Ca3Ni3Al [Cmcm]
functional: r2SCAN
volume per atom: 20.1 A^3/atom

Ga4As3N [P-43m]
functional: r2SCAN
shear modulus: 52.5 GPa
Young's modulus (Y): 131 GPa
lateral contraction ratio ν: 0.25
crystallographic density D_x: 5.54 g/cm^3
hydrostatic bulk modulus: 88.0 GPa
universal elastic anisotropy index: 0.36

La2AuZn7 [P-4m2]
functional: r2SCAN
reflectance (λ = 450 nm): 58 %
reflectance (λ = 550 nm): 57 %
reflectance (λ = 633 nm): 67 %
reflectance (λ = 650 nm): 68 %

La2TiPt4Ga3 [P-4m2]
functional: r2SCAN
average volume of lanthanum atoms by Bader partitioning: 21.3 Å³
average volume of titanium atoms by Bader partitioning: 11.3 Å³
average volume of platinum atoms by Bader partitioning: 24.9 Å³
average volume of gallium atoms by Bader partitioning: 14.3 Å³

InTiI4 [C2/m]
functional: r2SCAN+U+rVV10
AFM ordering temperature (T_N): 8.5 K
mean-field ordering temperature: 41 K
paramagnetic Curie temperature θ_p: 35 K
spin wave (SW) bandwidth W_SW: 45 meV
maximum magnon velocity: 3.0 km/s

ordered GeSe1.5S0.5 [Cm]
functional: r2SCAN+rVV10
volume per atom: 28.3 A^3/atom

ScMo2O7F [P2/c]
functional: r2SCAN
K_0: 115 GPa

SrCa2GaN [P4/mmm]
functional: r2SCAN+rVV10
color coordinate L*: 58
CIELAB a*: 0.00
b* (CIELAB color): -2
chroma C*: 2

Sc2Co3Rh [P63/mmc]
functional: r2SCAN
color coordinate L*: 80
CIELAB a*: 0.00
b* (CIELAB color): -4
chroma C*: 4

Li2PbCuF8 [Cmmm]
functional: r2SCAN+U
Cu-projected spin moment magnitude from a calculation with spin-orbit coupling: 0.80 μ_B

L12 YPd3 [Pm-3m]
functional: r2SCAN
interband ε_2 averaged over 800–2500 nm: 5.2

VNi6Zn [P4/mmm]
functional: r2SCAN
Drude plasma frequency: 2.63 eV
v_F,rms: 2.22 ×10⁵ m/s
ρ_0λ product: 19.7 ×10⁻¹⁶ Ω m²
min. plasma freq.: 2.21 eV
maximum plasma frequency: 2.82 eV
electrical resistivity times electron mean free path (ρ·λ) for transport along the best axis: 18.0 ×10⁻¹⁶ Ω m²